| crystal | space group | system | theory | remark | result |
|---|---|---|---|---|---|
| Sc₂Ni₃Pt | R-3m, No. 166 | - | PBEsol+SOC | - | electronic density of states near the Fermi level (within about 0.2 eV) 0.762 states/eV per atom |
| Cs₂VI₃F | Immm, No. 71 | +2% [010] uniaxial strain | HSE06 | - | a 4.285 angstrom; length of lattice vector b 6.292 angstrom; cell parameter along the c axis 19.75 angstrom; ρ_calc 4.468 g/cm3; mean nearest-neighbour (NN) spacing 2.953 angstrom; minimum distance from V to its nearest neighbors 2.142 angstrom |
| SnPtTe₄ | Imma, No. 74 | - | r²SCAN | - | formation energy per atom -0.27 eV atom⁻¹ |
| ordered CaGa₂Se₃.₅S₀.₅ | Pm, No. 6 | - | r²SCAN | doubtful | harmonic average of the effective mass of holes over crystal directions 0.644 m0 |
| PbZn₃S₄ | I-42m, No. 121 | - | PET-MAD-S 1.6 (machine-learned potential) | - | elastic stiffness constant C11 80.53 GPa; elastic stiffness constant C12 56.56 GPa; elastic stiffness constant C13 55.29 GPa; elastic stiffness constant C33 65.10 GPa; elastic stiffness constant C44 -8.51 GPa; maximum zone-centre phonon frequency ω_max of the modelled cell 305.6 cm-1 |
| W5Ru3 | Pm | - | PBEsol | without LO-TO splitting | top zone-centre optical mode 261 cm-1 |
| PbHg₂MgTeS₃ | P1, No. 1 | - | PBEsol | - | Voigt–Reuss–Hill shear modulus 10.87 GPa; Hill-averaged Young's modulus 29.00 GPa; maximum zone-centre phonon frequency ω_max of the modelled cell 353.9 cm-1; Hill-averaged Poisson ratio 0.334; longitudinal wave velocity of the polycrystalline aggregate 2.597 km s⁻¹; transverse sound velocity vt of the polycrystalline aggregate 1.297 km s⁻¹ |
| strontium hafnate (SrHfO₃) | Cmcm, No. 63 | +3% (001) biaxial strain, out-of-plane dimension fixed | r²SCAN | - | frequency of the lowest Γ-point optical mode (negative values denote imaginary frequencies) 29.21 cm-1; mean clamped-ion dielectric constant 4.000; long-wavelength index of refraction (isotropic average) 2.000 |